Calculated properties

## C4H12I4N2 (P-1), at 3 GPa
evGW0@r2SCAN results
theoretical energy gap: 3.75 eV

## AmBi (R-3m)
HSE results
theoretical energy gap: 0.00 eV

## HfAlNbN3 (P-3m1), P-3m1 order with 0% unlike pairs
PBEsol+DMFT results
theoretical energy gap: 0.00 eV

## La2Pt2Pd4B (I4/mmm, no. 139), +2% (001) biaxial strain, out-of-plane dimension fixed
OFR2 results
theoretical energy gap: 0.00 eV